Simulation summary

transition-state theory on optB88-vdW//r2SCAN+rVV10 gives MoCl5 adsorbed on a full inhibitor layer of trimethoxy(propyl)silane (bound by Si(nPr)(OMe)3 + H* → SiC5H13O2* + CH4O; 2.8 per nm²), less one molecule per cell, on amorphous SiO2 with 4.1 OH/nm² (1.45 nm² surface unit cell) (remark: not checked against measurements; one patch of a glass that a learned potential made; the slab has a lower form; with estimated vibrations) a kB T² d ln k_des/dT for molecular desorption at 400 °C of 1.29 eV, a log10 k_des (k_des in s⁻¹) for desorption of the intact molecule at 250 °C of 5.5, a log10 k_des (k_des in s⁻¹) for desorption of the intact molecule at 400 °C of 8.3 and a log10 k_des (k_des in s⁻¹) for desorption of the intact molecule at 550 °C of 10.1.
rev-vdW-DF2 gives the reaction Ru(Me-amd)2* + H* → Ru(Me-amd)* + HMe-amd* on Ru(10-15) (HMe-amd: N,N'-dimethylacetamidine, Me-amd: N,N'-dimethylacetamidinate) (remark: this method puts whole depositions too far uphill) a reaction energy with each species adsorbed separately of 0.02 eV.
r2SCAN+rVV10 predicts that Hf0.5Zr0.5O2:Al (6.25 cat%) in the monoclinic P21/c phase with compensating V_O on 1.56% of sites (lattice-matched to the polar phase's (111) plane under +3% biaxial strain, own minimum-energy orientation, cation disorder from a single Hf15Zr15Al2O63 SQS) has a mean BEC of Al of 3.35 e, a mean BEC of Hf of 5.14 e, a mean BEC of Zr of 5.23 e and a mean BEC of O of -2.58 e.
CCSD(T)//ωB97X-D3(BJ) predicts that the gas-phase dissociation Ga(NH2) → Ga + NH2 (remark: not checked against measurements) has a bond strength (BDE, 0 K) of 3.69 eV.
r²SCAN predicts that an Al vacancy in the (210) surface of fcc Al (unreconstructed surface, larger 180-site supercell) (remark: not checked against measurements; this ideal face wouldn't be stable in equilibrium) has an energy of formation relative to the bulk of -0.03 eV.
r2SCAN+rVV10 gives a free-standing HfO2 slab (parent phase: antipolar orthorhombic Pbca, orientation: (201), cation layers: 8) (hkl relative to a 10.0 Å × 5.2 Å × 5.0 Å cell, unpassivated) (remark: not checked against measurements) a bond length averaged over cation layer 1 as counted from each of the two surfaces of 2.049 angstrom, a bond length averaged over cation layer 2 as counted from each of the two surfaces of 2.135 angstrom, a bond length averaged over cation layer 3 as counted from each of the two surfaces of 2.149 angstrom and a bond length averaged over cation layer 4 as counted from each of the two surfaces of 2.133 angstrom.
PBEsol on rescaled r2SCAN geometries predicts that one phosphorus atom captured by a single vacancy in Ir [Fm-3m] (remark: not checked against measurements; the small cell strains the interstitial, raising its energy) has a log₁₀ cv for 50% P trapping at 100 °C (cv in vacancies per host atom) of -60.4, a log₁₀ cv for 50% P trapping at 400 °C (cv in vacancies per host atom) of -34.5 and a log₁₀ cv for 50% P trapping at 800 °C (cv in vacancies per host atom) of -22.5.
rev-vdW-DF2//r2SCAN+rVV10 predicts that Si(OEt)4 adsorbed on Si(100)-(2×1), with one H on each dimer atom (coverage 0.85 per nm², intact) (remark: not checked against measurements) has an adsorption energy (negative if bound) of -0.56 eV.
r²SCAN predicts that slip on (011) with slip vector [100] in WSi2 [I4/mmm] (cut at d = 0.99 Å, in-plane biaxial strain ε∥ = −2% (tension positive)) has a slip vector magnitude of 3.147 angstrom.
rev-vdW-DF2 gives the band of the antisymmetric Ti-O stretch of O bonded to three Ti (22 modes per cell) on TiN(111), with a full layer of O in the places of the next N (0.9 nm² supercell) (remark: an idealized termination) a d_avg of the bonds involved in the stretching mode of 1.963 angstrom.
DD-r2SCAN gives Ca_Al in α-Al2O3 (most favourable atomic arrangement for each defect charge) (remark: the supercell may bias an open shell's anisotropy; not checked against measurements) an algebraically smallest eigenvalue of Pij, the elastic dipole tensor, in the 0 charge state (positive if the crystal expands) of 18.3 eV, a median of the three elastic dipole tensor eigenvalues for the defect with charge 0 (positive when the crystal tends to expand) of 20.7 eV and a largest eigenvalue of the defect force-dipole tensor at charge 0 (positive when the defect expands the lattice) of 26.3 eV.
RPBE at r2SCAN's lattice gives N_i in C [Fd-3m] (charge +1, C2 but nearly C2v symmetry) a smallest bond length r(N–C) at the defect centre of 1.262 angstrom.
HSE06 on r2SCAN geometries predicts that a Zn atom (bonded to 4 O; 3.24 Å from the defect) at interstitial H (charge +1; as a hydroxyl; nearest metals Zn at 2.3 Å, Zn at 2.4 Å, Zn at 2.5 Å, Zn at 2.7 Å and Zn at 3.0 Å) in a-GaZnO (Ga:Zn = 1:5) (remark: such values missed their lab check; a learned potential made the glass) has a nuclear quadrupole coupling constant C_Q of ⁶⁷Zn of 18.5 MHz.
RPBE//rev-vdW-DF2 gives a SiF2 surface species on NiSi(010) with Ni and Si in the outermost layer (axis lengths b < a < c) (remark: the same calculation in rev-vdW-DF2 missed its lab check; some starts fell apart, so it may be short-lived) an adsorption energy E_ads (negative = bound) of -1.75 eV and a formation energy relative to HF(g), SiH4(g) and H2(g) of -2.64 eV.
rev-vdW-DF2 predicts that the reaction IrCp(CO)2(g) + SiHCl3(g) + 3/2 H2(g) → IrSi(s) + CpH(g) + 2 CO(g) + 3 HCl(g) (remark: this method missed its lab check, putting depositions too far uphill) has an electronic contribution to the reaction energy of 2.06 eV, a free energy of reaction, ΔGr, at 200 °C and a partial pressure of 1 bar for each gas of 0.26 eV, a free energy of reaction, ΔGr, at 300 °C and a partial pressure of 1 bar for each gas of -0.10 eV and a free energy of reaction, ΔGr, at 400 °C and a partial pressure of 1 bar for each gas of -0.46 eV.
PBEsol on HSE06 geometries gives a nearest-neighbor V_Ge–V_Si pair in zinc-blende Si0.5Ge0.5 (an ordered alloy, charge -3, spin 1/2, about C1 symmetry, nucleus: Si with 3 Ge at 2.48 to 2.60 Å and 1 Si at 2.80 Å, 4.29 Å from the atom with the most spin) (remark: sensitive to the k-mesh; rough, as it's sensitive to the k-mesh; the isotropic part lacks core polarization) an isotropic part of the ²⁹Si hyperfine tensor of -0.56 MHz and an A_dip(²⁹Si) (A∥ = A_iso + 2A_dip) of -0.76 MHz.